Calculated properties

Within DFT-PBEsol, Pb3Se2Sn3Te4 (space group C2/m, No. 12) (-1.5% biaxial strain in the (010) plane) (remark: doubtful: differences from other cells or methods may come from unequal k-meshes, smearings or other settings) is found to have a frequency of the lowest Γ-point optical mode (negative values denote imaginary frequencies) of 16.93 1/cm. FeNiZr4 (space group P4/mmm, No. 123) was studied in DFT-PBEsol, where its frequency of the lowest Γ-point optical mode (negative values denote imaginary frequencies) equals 55.18 1/cm. Within MEAM (force field), Cr3Si-type PtV3 is found to have a frequency of the lowest Γ-point optical mode (negative values denote imaginary frequencies) of 102.5 1/cm. Within MACE-MPA-0 (machine-learned potential), CuTe4Zn3 (space group P-43m, No. 215) (-1% biaxial strain in the (110) plane) is found to have a frequency of the lowest Γ-point optical mode (negative values denote imaginary frequencies) of 47.99 1/cm. Within PET-OMAD-S (machine-learned potential), Cu2LaZn2 (space group I4/mmm, No. 139) (+2% biaxial strain in the (110) plane) is found to have a frequency of the lowest Γ-point optical mode (negative values denote imaginary frequencies) of 87.24 1/cm. ZrIr2Pd (space group P4/mmm) (on the lattice of ZrIr2Ni) was studied in DFT-r2SCAN, where its frequency of the lowest Γ-point optical mode (negative values denote imaginary frequencies) equals 142.8 1/cm, its phonon-limited in-plane resistivity ρab at 300 K equals 7.994 μΩ·cm, its phonon resistivity ρph parallel to c at T = 300 K equals 9.413 μΩ·cm, its electron-phonon mass enhancement parameter λ equals 0.258 and its electron mean free path at 300 K equals 12.78 nm. C6Si5Sn (space group Pmm2, No. 25) was studied in PET-OMAD-S (machine-learned potential), where its frequency of the lowest Γ-point optical mode (negative values denote imaginary frequencies) equals 131.9 1/cm, its average lattice thermal conductivity at 300 K equals 121.8 W/(m K) and its lattice thermal conductivity (κxx + κyy + κzz)/3 at 300 K with one isotope per element equals 143.5 W/(m K). Within DFT-HSE06, plumbous chloride (PbCl2) (space group P21/m, No. 11) (+0.5% biaxial strain in the (100) plane) is found to have a frequency of the lowest Γ-point optical mode (negative values denote imaginary frequencies) of 34.36 1/cm. Within PET-MAD-S 1.6 (machine-learned potential), C6GeSi3 (space group Cm, No. 8) (-0.75% biaxial strain in the (100) plane) is found to have a frequency of the lowest Γ-point optical mode (negative values denote imaginary frequencies) of 183.5 1/cm. BaF5Y (space group P4/mmm, No. 123) (-2.25% biaxial strain in the (001) plane) was studied in r²SCAN+D3(BJ), where its frequency of the lowest Γ-point optical mode (negative values denote imaginary frequencies) equals 96.78 1/cm, its average electronic part of the relative permittivity equals 2.575, its long-wavelength refractive index n∞ averaged over polarisation directions equals 1.605 and its birefringence (ne − no) equals -0.020. Within SevenNet-l3i5 (machine-learned potential), Be5Ti (space group P6/mmm, No. 191) is found to have a frequency of the lowest Γ-point optical mode (negative values denote imaginary frequencies) of 260.1 1/cm. SrLaZr2O6 (space group I-42m) was studied in MACE-MPA-0 (machine-learned potential), where its frequency of the lowest Γ-point optical mode (negative values denote imaginary frequencies) equals -102.4 1/cm. Al4AsSb3 (space group R-3m, No. 166) (at 3 GPa) was studied in DFT-r2SCAN, where its frequency of the lowest Γ-point optical mode (negative values denote imaginary frequencies) equals 63.84 1/cm. AlO4W (space group C2/m, No. 12) was studied in PET-OMAD-S+D3(BJ) (machine-learned potential), where its frequency of the lowest Γ-point optical mode (negative values denote imaginary frequencies) equals 164.2 1/cm. GeMnRhTi (space group F-43m, No. 216) (-1.6% biaxial strain in the (001) plane) was studied in DFT-r2SCAN, where its frequency of the lowest Γ-point optical mode (negative values denote imaginary frequencies) equals 217.9 1/cm. alpha-CF4 (space group C2/c) (at 2 GPa) was studied in r²SCAN+D3(BJ), where its frequency of the lowest Γ-point optical mode (negative values denote imaginary frequencies) equals 58.42 1/cm. carbon diselenide (CSe2) (space group Cmce, No. 64) (at 6 GPa) was studied in r²SCAN+D3(BJ) (remark: doubtful: two programs disagree under rVV10), where its frequency of the lowest Γ-point optical mode (negative values denote imaginary frequencies) equals 61.31 1/cm. Within PET-OMat-S (machine-learned potential), TaWMoP3 (space group R3) is found to have a frequency of the lowest Γ-point optical mode (negative values denote imaginary frequencies) of 145.7 1/cm. Within rVV10, B2ClBr5 (space group Pm) is found to have a frequency of the lowest Γ-point optical mode (negative values denote imaginary frequencies) of 32.48 1/cm. Within DFT-PBEsol, Cd4SeTe3 (space group I-42m, No. 121) is found to have a frequency of the lowest Γ-point optical mode (negative values denote imaginary frequencies) of 35.44 1/cm. Within DFT-r2SCAN, AgNb3O8 (space group C2/c, No. 15) is found to have a frequency of the lowest Γ-point optical mode (negative values denote imaginary frequencies) of 59.28 1/cm. Within DFT-PBEsol, Cu2Nb (space group Immm, No. 71) is found to have a frequency of the lowest Γ-point optical mode (negative values denote imaginary frequencies) of 128.6 1/cm. BaN2Pb2 (space group P-3m1, No. 164) was studied in BEEF-vdW, where its frequency of the lowest Γ-point optical mode (negative values denote imaginary frequencies) equals 40.77 1/cm. Within MACE-MPA-0 (machine-learned potential), AuBaGaZn2 (space group I4mm, No. 107) is found to have a frequency of the lowest Γ-point optical mode (negative values denote imaginary frequencies) of 51.36 1/cm.